With rev-vdW-DF2, we obtain for the reaction Al(CH3)2Cl* → Al(CH3)2* + Cl* on Al-terminated γ-TiAl(110) precovered with 17.5 Al per nm² (surface cell area 1.37 nm²) (remark: this method missed its lab check on clean surfaces' barriers; an adsorbed state may be short-lived) an Ea from the adsorbed reactant of 0.32 eV.
With r2SCAN+rVV10//rev-vdW-DF2, we obtain for HCl* → Cl* + H* on Cl-precovered Rh(211) (5.6 Cl atoms/nm²) (surface cell area 1.07 nm²) (remark: the same calculation in rev-vdW-DF2 missed its lab check on clean surfaces' barriers; the slab's lower magnetic state isn't used) an Ea from the adsorbed reactant of 0.11 eV and a reverse activation barrier from the separately adsorbed products of 0.78 eV.
With RPBE//rev-vdW-DF2, we obtain for Al(CH3)2BrCl* splitting into Al(CH3)BrCl* and CH3* on the (110) facet of D0₂₃-ZrAl3, Al-terminated an Ea from the adsorbed reactant of 1.27 eV.
Calculations on SiBr2I* → SiBr2* + I* on the Si/Ti-terminated C54-TiSi2(131) surface (lattice parameters a < b < c) with RPBE//rev-vdW-DF2 (remark: a reactant or product has no intact minimum) yield an Ea from the adsorbed reactant of 0.04 eV.